Within a model fitted to full electron-phonon transport (PBEsol, on bands fitted to HSE06's), ZnAs₂ (P2₁/c, monoclinic) (remark: not converged) is found to have a maximum p-type power factor (direction-averaged, from a model fitted to full matrix elements) of 20 μW/(cm K²).
Within a model fitted to full electron-phonon transport (PBEsol, on bands fitted to HSE06's, with spin-orbit coupling), AlBeMgAgTe₄ (I-4, tetragonal) (carriers: holes) is found to have a maximum p-type power factor (direction-averaged, from a model fitted to full matrix elements) of 12 μW/(cm K²).
MoO₃ (Ama2, orthorhombic) (carriers: holes) was studied in a model fitted to full electron-phonon transport (PBEsol, on bands fitted to HSE06's) (remark: not converged), where its maximum p-type power factor (direction-averaged, from a model fitted to full matrix elements) equals 7.6 μW/(cm K²).
chalcopyrite BeGeN₂ (carriers: holes) was studied in a model fitted to full electron-phonon transport (PBEsol, on bands fitted to HSE06's, with spin-orbit coupling), where its maximum p-type power factor (direction-averaged, from a model fitted to full matrix elements) equals 48 μW/(cm K²).
Within a model fitted to full electron-phonon transport (PBEsol, on bands fitted to HSE06's, with spin-orbit coupling), WMo2Se2S4 (P3m1) (carriers: holes) is found to have a maximum p-type power factor (direction-averaged, from a model fitted to full matrix elements) of 55 μW/(cm K²).
Within a model fitted to full electron-phonon transport (PBEsol, on bands fitted to HSE06's, with spin-orbit coupling), ZnSe (P4/nmm, tetragonal) (carriers: both) is found to have a maximum p-type power factor (direction-averaged, from a model fitted to full matrix elements) of 5.6 μW/(cm K²).
Within a model fitted to full electron-phonon transport (PBEsol, on bands fitted to HSE06's), LiAlSi2C3 (Cmc21) (carriers: holes) is found to have a maximum p-type power factor (direction-averaged, from a model fitted to full matrix elements) of 25 μW/(cm K²).
sphalerite ZnTe (carriers: holes) was studied in a model fitted to full electron-phonon transport (PBEsol, on bands fitted to HSE06's, with spin-orbit coupling), where its maximum p-type power factor (direction-averaged, from a model fitted to full matrix elements) equals 14 μW/(cm K²).
Within a model fitted to full electron-phonon transport (PBEsol, on bands fitted to HSE06's, with spin-orbit coupling), TaAu₂CuTe₄ (P-42m, tetragonal) (carriers: holes) is found to have a maximum p-type power factor (direction-averaged, from a model fitted to full matrix elements) of 29 μW/(cm K²).
AlAgTe₂ (P-4m2, tetragonal) (carriers: holes) was studied in a model fitted to full electron-phonon transport (PBEsol, on bands fitted to HSE06's, with spin-orbit coupling), where its maximum p-type power factor (direction-averaged, from a model fitted to full matrix elements) equals 9.6 μW/(cm K²).
Within a model fitted to full electron-phonon transport (PBEsol, on bands fitted to HSE06's, with spin-orbit coupling), Be₃ZnTe₄ (I-42m, tetragonal) (carriers: holes) is found to have a maximum p-type power factor (direction-averaged, from a model fitted to full matrix elements) of 17 μW/(cm K²).